Simulation summary

Within AM05, rutile SnO2 in P4_2/mnm (ε_[110] = +0.8%, uniaxial) is found to have a wavenumber of the lowest-lying optical phonon at the Brillouin zone centre (negative if imaginary) of 114.2 cm-1.
Within LDA, Ag2Te in P6_3/mmc is found to have a wavenumber of the lowest-lying optical phonon at the Brillouin zone centre (negative if imaginary) of 28.65 cm-1.
Within rVV10, TaSe2 in R-3m (shear strain of +3.38% between the [1-100] and [11-20] directions) is found to have a wavenumber of the lowest-lying optical phonon at the Brillouin zone centre (negative if imaginary) of 131.4 cm-1.
Within GGA-PBEsol, La2GeMoO8 in I-4 (ε_biax = +1.6% in the (001) plane) is found to have a wavenumber of the lowest-lying optical phonon at the Brillouin zone centre (negative if imaginary) of 80.06 cm-1, a ⟨ε_∞⟩ of 4.738, an orientationally averaged refractive index in the long-wavelength limit of 2.177 and a refractive index difference n_e − n_o of -0.058.
CaCoF6 in R-3m (on the lattice of BaCoF6) was studied in PET-OMat-S (machine-learned potential), where its wavenumber of the lowest-lying optical phonon at the Brillouin zone centre (negative if imaginary) equals -122.8 cm-1.
Within r²SCAN, CrLuY2O in P4/mmm (under 15 GPa pressure) is found to have a wavenumber of the lowest-lying optical phonon at the Brillouin zone centre (negative if imaginary) of 106.5 cm-1.
Experiment gives unstrained ZnSe (cubic, F-43m) a thermal conductivity of 18 W/(m K) (single crystal). Experiment gives unstrained ZnSe (sphalerite, F-43m) a thermal conductivity of 19 W/(m K). zinc-blende ZnSe in F-43m (+3% uniaxial strain along [111]) was studied in GGA-PBEsol, where its wavenumber of the lowest-lying optical phonon at the Brillouin zone centre (negative if imaginary) equals 198.8 cm-1, its mean phonon thermal conductivity κ_ph at a temperature of 300 K equals 16.66 W/m·K, its κ_L,c(300 K) equals 17.18 W/m·K and its Tr(κ_L)/3 at 300 K with zero isotopic mass variance equals 17.48 W/m·K.
Cd2MgSeSTe in Cm (ε_biax = +3% in the (001) plane) was studied in HSE, where its wavenumber of the lowest-lying optical phonon at the Brillouin zone centre (negative if imaginary) equals 52.71 cm-1.
Within r²SCAN, Cr6N in P-31m is found to have a wavenumber of the lowest-lying optical phonon at the Brillouin zone centre (negative if imaginary) of 84.40 cm-1.
ZnCd3STe3 in R3m (+3% equibiaxial strain in (11-20), other strain components zero) was studied in PET-OMat-S+D3(BJ) (machine-learned potential), where its wavenumber of the lowest-lying optical phonon at the Brillouin zone centre (negative if imaginary) equals 24.17 cm-1.
AlGaCdSeS2Te in P1 (lattice parameters set to MgGaAlSeS2Te values) was studied in r²SCAN, where its wavenumber of the lowest-lying optical phonon at the Brillouin zone centre (negative if imaginary) equals 59.58 cm-1, its ⟨ε_∞⟩ equals 6.059 and its orientationally averaged refractive index in the long-wavelength limit equals 2.461.
Within HSE, BiNiLa in F-43m (shear strain of +2.4% between the [001] and [110] directions) is found to have a wavenumber of the lowest-lying optical phonon at the Brillouin zone centre (negative if imaginary) of 108.2 cm-1.